According to harmonic transition-state theory on optB88-vdW//rev-vdW-DF2, the reaction SiH(CH3)3* → Si(CH3)3* + H* on Mo(110) precovered with 2.3 (Cp) per nm² (1.75 nm² cell) (remark: the same calculation in rev-vdW-DF2 missed its lab check on clean surfaces' barriers; an adsorbed state may be short-lived; may be too fast, as any rise to the separated fragments isn't counted) has a base-10 logarithm of the forward reaction rate constant in s⁻¹ at 200 °C of 10.6, a base-10 logarithm of the forward reaction rate constant in s⁻¹ at 300 °C of 10.8 and a base-10 logarithm of the forward reaction rate constant in s⁻¹ at 400 °C of 10.9. At the harmonic transition-state theory on rev-vdW-DF2 level, the reaction Ir(EtCp)(chd)* → Ir(EtCp)* + chd* on Ir(211) (chd: 1,3-cyclohexadiene) (remark: this method missed its lab check on barriers; an adsorbate's ring lies on the surface, and has nearly left its metal; no saddle was found on the path) shows a base-10 logarithm of the forward reaction rate constant in s⁻¹ at 200 °C of 6.0, a base-10 logarithm of the forward reaction rate constant in s⁻¹ at 300 °C of 7.5, a base-10 logarithm of the forward reaction rate constant in s⁻¹ at 400 °C of 8.5 and a log10 of the reverse reaction rate per site in s⁻¹ at unit coverages and 300 °C of -5.8. At the harmonic transition-state theory on rev-vdW-DF2 level, the reaction Al(CH3)I* → AlI* + CH3* on Al/Cu-terminated η2-CuAl(001) (axes b < c < a) (remark: this method missed its lab check on barriers) shows a base-10 logarithm of the forward reaction rate constant in s⁻¹ at 200 °C of 5.1, a base-10 logarithm of the forward reaction rate constant in s⁻¹ at 300 °C of 6.3, a base-10 logarithm of the forward reaction rate constant in s⁻¹ at 400 °C of 7.2 and a log10 of the reverse reaction rate per site in s⁻¹ at unit coverages and 300 °C of 5.9. According to harmonic transition-state theory on r²SCAN+rVV10//rev-vdW-DF2, the reaction AlH₃(N(CH₃)₃)* → AlH₂(N(CH₃)₃)* + H* on a ruthenium (0001) surface precovered with 9.8 O nm⁻² (surface cell area 1.02 nm²) (remark: the same calculation in rev-vdW-DF2 missed its lab check on clean surfaces' barriers; it may split as it lands; the layer rearranges into a higher form than its reference, and a lower one may exist; may be too fast, as any rise to the separated fragments isn't counted) has a base-10 logarithm of the forward reaction rate constant in s⁻¹ at 200 °C of 4.5, a base-10 logarithm of the forward reaction rate constant in s⁻¹ at 300 °C of 5.9 and a base-10 logarithm of the forward reaction rate constant in s⁻¹ at 400 °C of 6.9. At the harmonic transition-state theory on optB88-vdW//rev-vdW-DF2 level, the reaction SiH₂Cl₂* → SiHCl₂* + H* on Ni-terminated δ-Ni₂Si(100) (axes b < a < c) precovered with 2.9 PF₃ per nm² (surface cell area 1.05 nm²) (remark: the same calculation in rev-vdW-DF2 missed its lab check on clean surfaces' barriers; the layer rearranges into a higher form than its reference, and a lower one may exist; it may split as it lands) shows a base-10 logarithm of the forward reaction rate constant in s⁻¹ at 200 °C of 12.8, a base-10 logarithm of the forward reaction rate constant in s⁻¹ at 300 °C of 12.9 and a base-10 logarithm of the forward reaction rate constant in s⁻¹ at 400 °C of 13.0. According to harmonic transition-state theory on rev-vdW-DF2, the elementary step SiH₂OCH₃* → SiHOCH₃* + H* on the Si-terminated (210) surface of HfSi (cell with b < c < a) (remark: this method missed its lab check on barriers) has a base-10 logarithm of the forward reaction rate constant in s⁻¹ at 200 °C of 11.1, a base-10 logarithm of the forward reaction rate constant in s⁻¹ at 300 °C of 11.5, a base-10 logarithm of the forward reaction rate constant in s⁻¹ at 400 °C of 11.8 and a log10 of the reverse reaction rate per site in s⁻¹ at unit coverages and 300 °C of 11.6. According to harmonic transition-state theory on r²SCAN+rVV10//rev-vdW-DF2, the reaction Rh(C2H4)2(Cp)* → Rh(C2H4)2* + (Cp)* on Rh(111) precovered with 5.1 O per nm² (1.57 nm² cell) (remark: the same calculation in rev-vdW-DF2 missed its lab check on clean surfaces' barriers; the energy of spin polarization is rev-vdW-DF2's; only an estimate, as no saddle converged; the slab's lower magnetic state isn't used; may be too fast, as any rise to the separated fragments isn't counted) has a base-10 logarithm of the forward reaction rate constant in s⁻¹ at 200 °C of 3.5, a base-10 logarithm of the forward reaction rate constant in s⁻¹ at 300 °C of 5.0 and a base-10 logarithm of the forward reaction rate constant in s⁻¹ at 400 °C of 6.1. According to harmonic transition-state theory on optB88-vdW//rev-vdW-DF2, the reaction RuCl₄* + AlCl₂* → AlCl₃* + RuCl₃* on the Al/Ru-terminated RuAl(110) surface (remark: the same calculation in rev-vdW-DF2 missed its lab check on barriers; close to its periodic image, so may depend on the cell's size; the saddle is only one stage's, and another may be higher; DFT didn't follow the whole path) has a log10(kf/s⁻¹) at 200 °C, per site at unit coverages of 5.6, a log10(kf/s⁻¹) at 300 °C, per site at unit coverages of 7.0, a log10(kf/s⁻¹) at 400 °C, per site at unit coverages of 7.9 and a log10 of the reverse reaction rate per site in s⁻¹ at unit coverages and 300 °C of 9.2. According to harmonic transition-state theory on rev-vdW-DF2, chlorine transfer from adsorbed SiClN(C(CH₃)(NCH₃))(CH₃) to the Co/Si-terminated CoSi₂(110) surface leaving adsorbed SiN(C(CH₃)(NCH₃))(CH₃) (remark: this method missed its lab check on barriers; the saddle is mainly another motion than the bond's breaking) has a base-10 logarithm of the forward reaction rate constant in s⁻¹ at 200 °C of 3.0, a base-10 logarithm of the forward reaction rate constant in s⁻¹ at 300 °C of 4.7, a base-10 logarithm of the forward reaction rate constant in s⁻¹ at 400 °C of 5.9 and a log10 of the reverse reaction rate per site in s⁻¹ at unit coverages and 300 °C of 1.0. At the harmonic transition-state theory on r²SCAN+rVV10//rev-vdW-DF2 level, SiH₂I₂* → SiH₂I* + I* on the Si-terminated Mo₃Si(110) surface with 3.7 N(CH₃)₂/nm² preadsorbed (surface cell area 1.35 nm²) (remark: the same calculation in rev-vdW-DF2 missed its lab check on clean surfaces' barriers; the layer rearranges into a higher form than its reference, and a lower one may exist; the search may have missed a lower arrangement of the layer) shows a base-10 logarithm of the forward reaction rate constant in s⁻¹ at 200 °C of 11.4, a base-10 logarithm of the forward reaction rate constant in s⁻¹ at 300 °C of 11.6, a base-10 logarithm of the forward reaction rate constant in s⁻¹ at 400 °C of 11.7 and a log10 of the reverse reaction rate per site in s⁻¹ at unit coverages and 300 °C of 7.9. At the harmonic transition-state theory on optB88-vdW//rev-vdW-DF2 level, fluorine transfer from adsorbed Al(N(CH₃)₂)F to the Al-terminated Ni₂Al₃(101̄1) surface leaving adsorbed Al(N(CH₃)₂) (remark: the same calculation in rev-vdW-DF2 missed its lab check on barriers) shows a base-10 logarithm of the forward reaction rate constant in s⁻¹ at 200 °C of 5.4, a base-10 logarithm of the forward reaction rate constant in s⁻¹ at 300 °C of 6.6, a base-10 logarithm of the forward reaction rate constant in s⁻¹ at 400 °C of 7.4 and a log10 of the reverse reaction rate per site in s⁻¹ at unit coverages and 300 °C of 7.6. At the harmonic transition-state theory on optB88-vdW//rev-vdW-DF2 level, the reaction Hf(NH3)CpCl* → HfCpCl* + NH3* on Hf/N-terminated HfN(100) (remark: the same calculation in rev-vdW-DF2 missed its lab check on barriers) shows a base-10 logarithm of the forward reaction rate constant in s⁻¹ at 200 °C of 11.1, a base-10 logarithm of the forward reaction rate constant in s⁻¹ at 300 °C of 11.4, a base-10 logarithm of the forward reaction rate constant in s⁻¹ at 400 °C of 11.6 and a log10 of the reverse reaction rate per site in s⁻¹ at unit coverages and 300 °C of 4.8. At the harmonic transition-state theory on optB88-vdW//rev-vdW-DF2 level, the decomposition of surface-bound OC(O)CHC(O)O to surface-bound OC(O)CHCO and oxygen adatom on Pt(111) (remark: the same calculation in rev-vdW-DF2 missed its lab check on barriers) shows a base-10 logarithm of the forward reaction rate constant in s⁻¹ at 200 °C of 3.1, a base-10 logarithm of the forward reaction rate constant in s⁻¹ at 300 °C of 4.9, a base-10 logarithm of the forward reaction rate constant in s⁻¹ at 400 °C of 6.1 and a log10 of the reverse reaction rate per site in s⁻¹ at unit coverages and 300 °C of 4.3. According to harmonic transition-state theory on rev-vdW-DF2, the reaction AlH(CH3)2* → AlH(CH3)* + CH3* on Al/Ir-terminated IrAl(110) precovered with 7.8 CH3 per nm² (1.02 nm² cell) (remark: this method missed its lab check on clean surfaces' barriers; an adsorbed state may be short-lived; the saddle has no imaginary mode on a rigid slab; the surface itself rearranges; the layer rearranges into a higher form than its reference, and a lower one may exist) has a base-10 logarithm of the forward reaction rate constant in s⁻¹ at 200 °C of -7.9, a base-10 logarithm of the forward reaction rate constant in s⁻¹ at 300 °C of -4.7 and a base-10 logarithm of the forward reaction rate constant in s⁻¹ at 400 °C of -2.5. At the harmonic transition-state theory on optB88-vdW//rev-vdW-DF2 level, the reaction H2* + Cl* → HCl* + H* on Si-terminated tetragonal MoSi2(112) precovered with 8.1 Cl per nm² (1.24 nm² cell) (remark: the same calculation in rev-vdW-DF2 missed its lab check on clean surfaces' barriers; the surface itself rearranges; the layer rearranges into a lower form than its reference; the layer has a lower arrangement that the search missed; may include a further rebuilding of the surface) shows a log10(kf/s⁻¹) at 200 °C, per site at unit coverages of -3.7, a log10(kf/s⁻¹) at 300 °C, per site at unit coverages of -1.4, a log10(kf/s⁻¹) at 400 °C, per site at unit coverages of 0.2 and a log10 of the reverse reaction rate per site in s⁻¹ at unit coverages and 300 °C of -0.4. According to harmonic transition-state theory on optB88-vdW//rev-vdW-DF2, the reaction H₂* + Cl* -> HCl* + H* on aluminum/cobalt-terminated CoAl(110) precovered with 7.7 Cl/nm² (surface cell area 0.91 nm²) (remark: the same calculation in rev-vdW-DF2 missed its lab check on clean surfaces' barriers; it may split as it lands; DFT didn't follow the whole path) has a log10(kf/s⁻¹) at 200 °C, per site at unit coverages of 0.2, a log10(kf/s⁻¹) at 300 °C, per site at unit coverages of 1.9 and a log10(kf/s⁻¹) at 400 °C, per site at unit coverages of 3.1.